Calculated properties

## rhombohedral F6 Ni1 Pt1 in R-3, +1.5% (10-10) biaxial strain, out-of-plane dimension fixed
PBEsol+U results
net magnetic moment μ: 0.25 Bohr magnetons per atom
measured: unstrained F6 Ni1 Pt1 (LiSbF6 type, R-3): saturation moment per atom 0.136 μB (4.2 K, magnetization vs 1/H)

## monoclinic Hf2 S2 Se4 V1 in C2
r2SCAN+SOC results
net magnetic moment μ: 0.12 Bohr magnetons per atom

## tetragonal Co2 Pt1 Ti1 in P4/mmm
LDA (VWN) results
net magnetic moment μ: 0.42 Bohr magnetons per atom

## orthorhombic Ir1 Mn1 Ni1 V1 in Pmmm, +2% uniaxial strain parallel to [100]
r2SCAN+rVV10 results
remark: doubtful
net magnetic moment μ: 0.60 Bohr magnetons per atom

## tetragonal Cu3 In2 Ti1 in P4/mmm
AM05 results
net magnetic moment μ: 0.10 Bohr magnetons per atom

## cubic Co1 V1 in Pm-3m
PBEsol+SOC results
net magnetic moment μ: 0.93 Bohr magnetons per atom

## B2 NiMn in Pm-3m, +1.5% uniaxial strain parallel to [001]
r2SCAN+SOC results
net magnetic moment μ: 2.40 Bohr magnetons per atom

## NaLi2MoF6 in R-3, +3% uniaxial strain along [0001]
LDA results
net magnetic moment μ: 0.30 Bohr magnetons per atom

## WCo2 in Immm
PBEsol+SOC results
net magnetic moment μ: 0.26 Bohr magnetons per atom

## Co2CuIn in P4/mmm
vdW-DF2 results
net magnetic moment μ: 0.66 Bohr magnetons per atom

## CaMgFe4O6 in C2/m
PBEsol+SOC results
net magnetic moment μ: 1.33 Bohr magnetons per atom

## cubic manganese hexafluorotitanate (MnTiF6) in Fm-3m
DD-RSH-CAM results
net magnetic moment μ: 0.62 Bohr magnetons per atom

## tetragonal Mn1 Rb1 Se2 in I-4m2
AM05 results
net magnetic moment μ: 1.00 Bohr magnetons per atom

## orthorhombic As1 Ir2 O8 P1 in Imm2
WC results
net magnetic moment μ: 0.00 Bohr magnetons per atom

## orthorhombic Fe1 Pt4 Rh1 in Amm2
PBEsol results
net magnetic moment μ: 0.79 Bohr magnetons per atom

## hexagonal chromium nitride (CrN) in P-6m2, fixed MoN cell
MS2 results
net magnetic moment μ: 1.38 Bohr magnetons per atom

## orthorhombic Au6 Ta1 V1 in Cmmm
HSE06 results
net magnetic moment μ: 0.29 Bohr magnetons per atom

## B20 CrGe in P213
BEEF-vdW results
net magnetic moment μ: 0.49 Bohr magnetons per atom

## tetragonal Cu2 Ti3 Zn1 in P4/mmm
AM05 results
net magnetic moment μ: 0.24 Bohr magnetons per atom

## tetragonal Mg1 Ni1 O2 in I41/amd, +2% (001) biaxial strain, out-of-plane dimension fixed
HSE06 results
remark: not the ground state
net magnetic moment μ: 0.50 Bohr magnetons per atom

## orthorhombic iron platinum (FePt) in Amm2
OFR2 results
net magnetic moment μ: 1.65 Bohr magnetons per atom
measured: FePt (L1_0, P4/mmm): saturation moment per atom 1.7 μB (approximate value, magnetometry)

## orthorhombic Ca2 Ge3 Mn4 Pb1 in Amm2
PBEsol results
net magnetic moment μ: 0.82 Bohr magnetons per atom

## cubic Al7 Ni1 in Fm-3m, fixed TiAl7 cell
LDA results
net magnetic moment μ: 0.00 Bohr magnetons per atom

## orthorhombic C4 Cu1 N4 Ni1 in Cmcm
HSE06+D3(BJ) results
net magnetic moment μ: 0.10 Bohr magnetons per atom

## MnCdZnO3 in P-3m1, on the lattice of MgCdZnO3
LDA results
net magnetic moment μ: 0.82 Bohr magnetons per atom

## CaMnC2O6 in R-3
DD-RSH-CAM results
net magnetic moment μ: 0.50 Bohr magnetons per atom

## Mn3Rh in Pm-3m, +2.25% biaxial strain in the (001) plane
PBEsol+SOC results
net magnetic moment μ: 0.41 Bohr magnetons per atom

## B2 MnPd in Pm-3m, under biaxial strain of +1% in the (110) plane
PBEsol results
remark: not the ground state
net magnetic moment μ: 2.19 Bohr magnetons per atom

## Cu2CoSiS4 in I-42m
LDA results
remark: not the ground state
net magnetic moment μ: 0.37 Bohr magnetons per atom

## trigonal Cu1 F6 Li1 Sr1 in P312
HSE06 results
net magnetic moment μ: 0.22 Bohr magnetons per atom

## trigonal Cr1 Ni9 W2 in P-3m1
OFR2 results
net magnetic moment μ: 0.47 Bohr magnetons per atom

## trigonal S1 Se2 Te1 V2 in P3m1
r2SCAN+D3(BJ) results
net magnetic moment μ: 0.40 Bohr magnetons per atom